Simulation summary

## orthorhombic ScCdTlF6 (Imma)
r2SCAN meta-GGA results
ΔE(VB1–VB2): 0.00 eV

## monoclinic Na8P2S (C2/m)
r2SCAN meta-GGA results
ΔE(VB1–VB2): 0.11 eV

## CaYAgSe3 (P21/m)
r²SCAN+rVV10 results
ΔE(VB1–VB2): 0.26 eV

## orthorhombic ordered Sr0.5Ca0.5HfO3 (Imm2)
r2SCAN meta-GGA results
ΔE(VB1–VB2): 0.00 eV

## LiMg2AlS4 (Pmn21)
r2SCAN meta-GGA results
ΔE(VB1–VB2): 0.00 eV

## thortveitite-type cadmium pyrovanadate
r2SCAN meta-GGA results
ΔE(VB1–VB2): 0.19 eV

## monoclinic SnAg2Te2 (Pm)
r²SCAN+rVV10 results
ΔE(VB1–VB2): 0.04 eV

## hydrogen bromide phase III
r²SCAN+rVV10 results
ΔE(VB1–VB2): 0.36 eV

## monoclinic Cd3Rb2Br8 (C2/m)
r²SCAN+rVV10 results
ΔE(VB1–VB2): 0.07 eV

## tetragonal sodium tetrathiophosphate (P-42_1c)
r2SCAN meta-GGA results
ΔE(VB1–VB2): 0.00 eV

## Ba2VN3 (Cmcm)
r2SCAN meta-GGA results
ΔE(VB1–VB2): 0.07 eV

## tetragonal SnCd2S4 (I-4)
r²SCAN+rVV10 results
ΔE(VB1–VB2): 0.00 eV

## orthorhombic Ba5B3O9F (Pnma)
r2SCAN meta-GGA results
ΔE(VB1–VB2): 0.00 eV

## tetragonal thorium chloride (ThCl4) (I4_1/amd)
r²SCAN+rVV10 results
ΔE(VB1–VB2): 0.31 eV

## monoclinic Hg2C2S3I4 (P2_1/c)
r²SCAN+rVV10 results
ΔE(VB1–VB2): 0.00 eV

## rhombohedral ZnCs6Br8 (R-3)
r²SCAN+rVV10 results
ΔE(VB1–VB2): 0.00 eV

## orthorhombic SiSeS (Ima2)
r²SCAN+rVV10 results
ΔE(VB1–VB2): 0.73 eV

## Sr2TiO4 (P21/c)
r2SCAN meta-GGA results
ΔE(VB1–VB2): 0.00 eV

## CdGaCl5 (C2/c)
r²SCAN+rVV10 results
ΔE(VB1–VB2): 0.00 eV

## monoclinic NaGeAsO5 (C2/c)
r2SCAN meta-GGA results
ΔE(VB1–VB2): 0.21 eV

## Fr2KScCl6 (Fm-3m)
r²SCAN+rVV10 results
ΔE(VB1–VB2): 0.00 eV

## moschelite (HgI) (I4/mmm)
r²SCAN+rVV10 results
ΔE(VB1–VB2): 0.17 eV

## triclinic C17H12N2O (P-1)
r²SCAN+rVV10 results
ΔE(VB1–VB2): 0.27 eV

## trigonal Al2Mg2Se4S (P-3m1)
r²SCAN+rVV10 results
ΔE(VB1–VB2): 0.00 eV

## K2PtSe2 (Immm)
r²SCAN+rVV10 results
ΔE(VB1–VB2): 0.56 eV

## monoclinic HoNd2Cs3Te6 (C2/m)
r²SCAN+rVV10 results
ΔE(VB1–VB2): 0.00 eV

## K2Pd3Se4 (Fddd)
r²SCAN+rVV10 results
ΔE(VB1–VB2): 0.00 eV

## monoclinic Cu2C5NH4SBr (Pc)
r2SCAN meta-GGA results
ΔE(VB1–VB2): 0.01 eV

## tetragonal CaNa2AsF (P4/mmm)
r2SCAN meta-GGA results
ΔE(VB1–VB2): 0.00 eV

## tetragonal Mg4As2O (I4/mmm)
r2SCAN meta-GGA results
ΔE(VB1–VB2): 0.06 eV

## monoclinic P4O3S6 (P2_1/m)
r²SCAN+rVV10 results
ΔE(VB1–VB2): 0.00 eV

## C4H5IN4O2 (P-1)
r²SCAN+rVV10 results
ΔE(VB1–VB2): 0.02 eV